formula & symmetry & case & method & lattice constant a [Å] & lattice constant c [Å] & density [g/cm³] & mean distance to the nearest neighbour [Å] & shortest distance from As to its first shell of neighbours [Å] & longest distance from As to its first shell of neighbours [Å] & experimental value \\
\hline
AlAsO4 & P3121 & +3% biaxial strain in the (0001) plane & DFT (PBE) & 5.291 & 11.32 & 3.010 & 1.721 & 1.708 & 1.712 & unstrained AlAsO4 (P3121): density = 3.25 g/cm³; unstrained AlAsO4 (hexagonal, P3121): a = 5.04, c = 11.24 Å \\